SnZnLi2Se4 (No. 7); r²SCAN; bulk elastic modulus: 35 GPa
Mn2S3O12 (No. 148); r²SCAN+U; electron mass m* in the basal (ab) plane: 24 mₑ; effective electron mass in the c direction: 20 mₑ
W2MnB2 (Immm); r²SCAN; number of electrons in occupied 5d states per W atom: 4.9; normalized first moment of the occupied W 5d projected density of states about E_F: -3.84 eV; number of electrons in occupied 3d states per Mn atom: 5.8; normalized first moment of the occupied Mn 3d projected density of states about E_F: -2.73 eV; number of electrons in occupied 2p states per B atom: 2.6; normalized first moment of the occupied B 2p projected density of states about E_F: -5.18 eV
C12H12N4 (No. 14); r²SCAN+rVV10; C11: 29.3 GPa; C12: 7.5 GPa; C13: 5.6 GPa; C22: 18.6 GPa; C23: 12.9 GPa; C33: 21.4 GPa
Rh2BaAsP (No. 63); HSE06; computed band gap: 0.00 eV
Cs2LiGdBr6 (Fm-3m); r²SCAN+rVV10; net magnetic moment μ: 0.70 μ_B/atom
MnNiCuTe3 (No. 11); r²SCAN+rVV10; magnitude of e²qQ/h at the Ni site: 4.67 MHz; highest-frequency Ni NQR line: 2.50 MHz; principal component of the electric field gradient at the manganese site: -0.50 ×10²¹ V/m²; Mn quadrupolar asymmetry parameter η_Q: 0.38; magnitude of e²qQ/h at the Mn site: 3.97 MHz; highest-frequency Mn NQR line: 1.16 MHz
Cs2CuScBr6 (Fm-3m); r²SCAN+rVV10; average Bader charge of Cs: 0.85 e; average Bader charge of Cu: 0.65 e; average Bader charge of Sc: 1.90 e; average Bader charge of Br: -0.71 e